Simulation summary

We ran r²SCAN+rVV10 on the reaction Ru(C6H6)(chd) → C12H13Ru* + H* (by C-H scission; Ru(C6H6)(chd) = (benzene)(1,3-cyclohexadiene)ruthenium) at a full inhibitor layer of aniline (bound by aniline → C6H6N* + ½ H2; 1.9 per nm²) on bare Ru(0001) slab (1.57 nm² surface unit cell) (remark: not checked against measurements; a spectator ligand has slipped on or left its metal) and found that its reaction energy (from the separated reactants to the adsorbed products) is -0.23 eV.
We ran ωB97M-V//r²SCAN+rVV10 on the reaction OH* + tBuCOOH → O2CtBu* + H2O (tBuCOOH = pivalic acid) on amorphous HfO2 with 6.7 OH per nm² (1.19 nm² cell) (remark: not checked against measurements; one patch of a glass that a learned potential made; other bonds change too) and found that its reaction energy (from the separated reactants to the adsorbed products) is -1.74 eV, its reaction energy (from the separated reactants to the separated products) is -0.65 eV and its desorption energy of the gaseous product is 1.09 eV.
When the reaction Mo(EtCp)2* → Mo(EtCp)* + (EtCp)* on Mo(110) is calculated with r²SCAN+rVV10//rev-vdW-DF2 (remark: this method puts whole depositions too far uphill), the reaction energy (each species adsorbed separately) is 0.00 eV.
When the dissociation of adsorbed CHOH into adsorbed COH and H on the Al/Sc-terminated Al3Sc(111) surface is calculated with r²SCAN+rVV10//rev-vdW-DF2 (remark: not checked against measurements), the reaction energy (each species adsorbed separately) is 0.63 eV.